Calculated properties

r²SCAN with semicore states predicts that an O atom (bonded to 3 Ga at 1.85 to 1.94 Å) in a-InGaZnO (In:Ga:Zn = 1:4:1) (defect-free, quenched sample 5) (remark: such values missed their lab check; a learned potential made the glass) has a nuclear quadrupole coupling constant C_Q of ¹⁷O of 4.07 MHz.
HSE06 on r²SCAN geometries gives an O atom (bonded to 3 Ga; 2.88 Å from the defect) at an O vacancy holding two H (charge 0; as two H on metals; the missing O was bonded to 1 In and 2 Ga; nearest metals Ga at 2.0 Å, In at 2.0 Å, Ga at 2.4 Å, Ga at 3.0 Å and Ga at 3.2 Å) in non-crystalline In-Ga oxide of metal composition In:Ga = 1:5 (remark: such values missed their lab check; a learned potential made the glass) a nuclear quadrupole coupling constant C_Q of ¹⁷O of 4.09 MHz.